DFT results

DFT (r2SCAN) gives Ta6GeBi (P4/nmm) a ρ of 14.65 g/cm³, a formation energy ΔE_cp relative to the most competing phases of 67 meV per atom, an E_coh per atom of 6.84 eV atom⁻¹ and a DOS(E_F) of 0.60 per eV per atom. r2SCAN+rVV10 gives ordered Ge0.5Si0.5Se2 (Aea2) a magnetic moment per atom of 0.00 μ_B/atom. r2SCAN+rVV10 predicts that TaCN3 (R32) has a ΔE_f of -0.42 eV atom⁻¹. DFT (r2SCAN) predicts that MoIrAl3 (Fm-3m) has a ΔE_f of -0.52 eV atom⁻¹.